Computed values

Rb2GeF2Cl4 (I4/mmm) | HSE06 (remark: doubtful) | hole eff. mass (directional harmonic avg.) 1.383 m_0
Cd3Mg2STe4 (R3m) | r2SCAN | hole eff. mass (directional harmonic avg.) 0.338 m_0
ordered In0.4Ga0.6N (R3m) | r2SCAN | hole eff. mass (directional harmonic avg.) 0.288 m_0
Zn4Hf3SnO12 (P-1) | r2SCAN+D3(BJ) (remark: doubtful) | hole eff. mass (directional harmonic avg.) 1.029 m_0
Ga2Al3N5 (R3m) | LDA | hole eff. mass (directional harmonic avg.) 0.581 m_0
SrAu2SiS3Se (P1) | TASK | hole eff. mass (directional harmonic avg.) 0.496 m_0
MgZnI3Br (P1) | LDA (remark: doubtful) | hole eff. mass (directional harmonic avg.) 1.109 m_0
K2Bi2O5 (P1) | r2SCAN (remark: doubtful) | hole eff. mass (directional harmonic avg.) 3.789 m_0